Simulation summary

thorium titanate (#15), T = 300 K | r2SCAN | a-axis lattice thermal conductivity 3.7 W m⁻¹ K⁻¹ | κ_ph ∥ b 4.0 W m⁻¹ K⁻¹ | κ_lat (c axis) 5.5 W m⁻¹ K⁻¹
Mg3VO4 (#65) | r2SCAN+U | rms displacement of Mg along the a axis at 298 K 0.064 Å | rms displacement u_rms of Mg along [010] at T = 298 K 0.064 Å | root-mean-square displacement of magnesium along the c axis at 298 K 0.063 Å | rms displacement of V along the a axis at 298 K 0.053 Å | rms displacement u_rms of V along [010] at T = 298 K 0.053 Å | root-mean-square displacement of vanadium along the c axis at 298 K 0.058 Å
DyBi2O4I (#123), T = 600 K | r2SCAN | a-axis lattice thermal conductivity 3.6 W m⁻¹ K⁻¹ | κ_ph ∥ b 3.6 W m⁻¹ K⁻¹ | κ_lat (c axis) 0.73 W m⁻¹ K⁻¹
Ba2LuBiO6 (#148), mobile electrons | HSE06 with spin–orbit coupling | Seebeck coefficient S at T = 900 K and doping concentration 1e+18 cm⁻³ -537 uV/K | Seebeck coefficient S at T = 900 K and doping concentration 1e+19 cm⁻³ -342 uV/K | Seebeck coefficient S at T = 900 K and doping concentration 1e+20 cm⁻³ -181 uV/K | Seebeck coefficient S at T = 900 K and doping concentration 1e+21 cm⁻³ -94 uV/K
MgZnSn2As4 (I-4), at 300 K | r2SCAN+rVV10 | median mean free path Λ of thermal energy carriers 210 nm | median speed of heat-carrying phonons 2.1 km/s | median lifetime of the phonons responsible for heat conduction 87 ps
SbO2F (#9), mobile electrons | HSE06 with spin–orbit coupling | max. power factor/τ (T = 300 K) 2.8 ×10¹⁰ W/(m K² s) | max. power factor/τ (T = 600 K) 7.9 ×10¹⁰ W/(m K² s) | max. power factor/τ (T = 900 K) 14 ×10¹⁰ W/(m K² s)
ZnInGaO4 (R3m) | r2SCAN | n_o 2.024 | refractive index for polarisation parallel to the c-axis 2.014
Ba3MnHf2O9 (P-3m1), at 300 K | r2SCAN+U | phonon frequency at which cumulative κ_lat reaches 50% of the total 61 1/cm | phonon frequency at which cumulative κ_lat reaches 90% of the total 242 1/cm